Calculated properties

| crystal | space group | functional | remark | enthalpy of mixing ΔH_mix from the P-4m2 end members HfZrO4 and HfSnO4 [meV atom⁻¹] |
|---|---|---|---|---|
| hafnium zirconium tin oxide (Hf2ZrSnO8) | I-42m | SevenNet-l3i5 (machine-learned potential) | doubtful: the cell and its end members may not have kept one structure | -8.848 |